crystal & symmetry & system & method & remark & result \\
\hline
Cl on O's site in amorphous In-Ga-Zn oxide (In:Ga:Zn = 2:1:1) & - & at an O site originally bonded to Ga at 1.83 Å, Ga at 1.84 Å, Zn at 2.03 Å & HSE06 (relaxed in HSE06) & a learned potential made the glass; not checked against measurements; one site in one model & O vacancy filling energy relative to ½Cl2 (q = +2 empty, q = +1 filled, EF at the CBM, negative if exothermic) -0.85 eV \\
an intermediate of the gas-phase reaction HfCl4 + Si(OH)3(Si(OH)3) → Hf(Si(OH)3)Cl3 + SiCl(OH)3 & - & singlet, whose only reacting bonds are the old Si-Si and the new Si-Cl, off the path; second reactant: a molecular model of an oxygen vacancy, which is an Si-Si bond; surface modeled: silica & ωB97X-D3(BJ) & - & distance between the Si and Cl atoms that become bonded in the reaction 2.19 angstrom; Mayer bond order of the Si–Cl bond formed in the reaction 0.92 \\
bare TiN(100) & - & N atom (bonded to H and 2 C, and to Ti of the surface) of intact adsorbed HNEtMe, coverage 0.86 per nm² & r2SCAN ΔSCF on r2SCAN+rVV10 geometries & its lab check passed, but had no case like this & initial-state contribution to the N 1s core-level shift relative to the substrate peak 1.93 eV \\
rhombohedral LaAlO3 & R-3c & N interstitial (N_i) & DD-RSH-CAM & - & nearest-neighbour distance dNN of N (neighbour: O), charge +3 1.37 angstrom; nearest-neighbour distance dNN of N (neighbour: O), charge +2 1.32 angstrom; nearest-neighbour distance dNN of N (neighbour: O), charge 0 1.30 angstrom; nearest-neighbour distance dNN of N (neighbour: O), charge -1 1.41 angstrom \\
non-crystalline In-Zn oxide of metal composition In:Zn = 1:2 & - & In atom (with a share of the trapped electrons; neighbours O at 2.16, 2.21, 2.23 and 2.26 Å; nearest metal Zn at 2.63 Å; 2.59 Å from the defect) at interstitial H (charge -1; as a hydroxyl; nearest metals Zn at 2.4 Å, Zn at 2.4 Å, Zn at 2.4 Å, Zn at 2.4 Å and In at 2.5 Å) & DFT (r2SCAN) & not checked against measurements; a learned potential made the glass; it may ionize in a larger cell; metals trap two of the electrons, and in HSE06 such forms are almost never as stable as charge +1; without the cell's charged background, about 0.2 eV higher per unit of positive charge; with the core hole its sign may differ & initial-state contribution to the In 1s binding energy shift from the average over In atoms in the defect-free film 0.17 eV; initial-state indium 1s core-electron binding energy minus that of the same atom without the defect 0.15 eV \\
rhombohedral Pb2ZrTiO6 & R3m & Zr-site Rh (RhZr) & DFT (r2SCAN) & the spin is unsure & Rh local moment for q = +1 (PAW sphere) 1.02 μB; Rh local moment for q = 0 (PAW sphere) 0.61 μB \\
Ge(110) with a single fluorine atom chemisorbed on each first-layer germanium atom & - & etch step (*Ge)(*GeF)GeF2 + HCl(g) → (*Ge)GeClF2 + *GeHF (HCl breaking the Ge-Ge chain bond; once the site has reacted with 1 F2), 1.36 nm² cell & HSE06-D3(BJ)//r2SCAN+rVV10 & its k-points omit Γ, so the gap may be too wide & computed Eg of the thin slab before reaction, surface states included 2.37 eV; position of the slab's highest filled level prior to reaction, with the vacuum level set to zero -7.92 eV; energy of the lowest unoccupied state of the initial slab, referenced to vacuum -5.55 eV; computed Eg of the thin slab at the TS, surface states included 1.21 eV; computed thin-slab energy gap with the products still on the surface, taking surface states into account 2.27 eV \\
NH3 adsorbed on Mo(321) precovered with 1.2 C6H6 per nm² & - & 1.67 nm² cell & RPBE//rev-vdW-DF2 & the same calculation in rev-vdW-DF2 missed its lab check on clean surfaces & chemisorption or physisorption energy (negative if bound) -0.61 eV \\
SiH2I2 on Si-terminated IrSi(011) (cell axes b < a < c) pre-covered with 8.9 Cl/nm² & - & 1.57 nm² cell & RPBE//rev-vdW-DF2 & the same calculation in rev-vdW-DF2 missed its lab check on clean surfaces; it may split as it lands; an adsorbed state may be short-lived; it binds differently on the clean surface & coverage-induced change in adsorption energy from the clean surface (positive if weaker) -0.02 eV \\
non-crystalline Ga-Zn oxide of metal composition Ga:Zn = 1:2 & - & O atom (bonded to 1 Ga and 3 Zn; 2.97 Å from the defect) at an O vacancy holding one H (charge +1; as H on metal; the missing O was bonded to 1 Ga and 3 Zn; nearest metals Zn at 1.8 Å, Zn at 1.9 Å, Zn at 2.8 Å, Ga at 3.0 Å and Zn at 3.2 Å) & LAK on r2SCAN geometries & such values missed their lab check; a learned potential made the glass; includes a lasting rearrangement of the glass & nuclear quadrupole coupling constant C_Q of ¹⁷O -3.47 MHz \\
solid Li(C17H35N4) (C17H35N4 has SMILES CCN(CC)CCN=C(C)C=C(C)[N-]CCN(CC)CC) & - & molecular crystal, space group P-1, 4 formula units per primitive cell & PBE0-D4//rev-vdW-DF2 & the same calculation in rev-vdW-DF2 missed its lab check on differences between like compounds & sublimation energy excluding zero-point and thermal contributions 111.0 kJ mol⁻¹; ΔH_sub(298 K) estimated as ΔE_static − 2RT 106.0 kJ mol⁻¹; D4 London dispersion contribution to the sublimation energy (no vibrations) 124.8 kJ mol⁻¹ \\
NH2/H-terminated Si(100)-(2×1) (one of each per dimer, all NH2 on the same side of the dimer row) & - & Si atom (in SiH3; bonded to 3 H, and to N of the surface) of reacted Si2H6 (split into H5NSi (with NH2 from the slab, with no bond to the surface) and SiH3 (on Si)), coverage 0.85 per nm² & PBEsol ΔSCF on r2SCAN+rVV10 geometries & not checked against measurements; other products may be lower & Si 2p3/2 CLS vs. the Si site with 3 H and one Si as bonded neighbors in gas-phase Si2H6 -1.30 eV \\
the gas-phase dissociative electron attachment e⁻ + PhCF3 → Ph⁻ + CF3 & - & parent molecule: trifluoromethylbenzene & CCSD(T)//ωB97X-D3(BJ) & not checked against measurements & minimum energy thermochemically required for the reaction at 0 K 3.64 eV \\
rutile TiO2 & P42/mnm & Ti-site W (WTi), charge 0, spin 1, about Cs symmetry, nucleus: Ti with 6 O at 1.88 to 2.01 Å, 2.89 Å from the atom with the most spin & r2SCAN on HSE06 geometries & hardly checked against measurements for such a metal; much of the isotropic part may be the PAW potential's error; the orbital term is left out, and may be large; in a test radical the isotropic part was over 25% off the all-electron value & ⁴⁷Ti isotropic hyperfine coupling constant 0.26 MHz \\
zincblende GaP & F-43m & Ag interstitial migration, path: the lowest for long-range travel, charge +1 & DFT (PBEsol) & not checked against measurements & E_mig 0.38 eV \\
aqueous equilibrium [HfF3(OH)(H2O)2] + HF + H2O ⇌ [HfF4(H2O)4] & - & - & ωB97M-V/SMD//B3LYP-D4 with 12 explicit outer waters & not checked against measurements, and ωB97M-V/SMD's mean absolute error on binding constants is 2.5 log units & log Keq at 25 °C 5.9; ΔrG° at 25 °C -33.5 kJ mol⁻¹ \\